{"formula": "OV⁰ defect in cubic SiC with three carbon atoms in back positions at a strain of (+0.5, +0.5, 0)%", "xc": "VASP (PBE, k-mesh)", "ZPL [eV]": 0.5872, "Huang-Rhys (HR) factor S": 5.36, "radiative lifetime τ_rad [ns]": 694}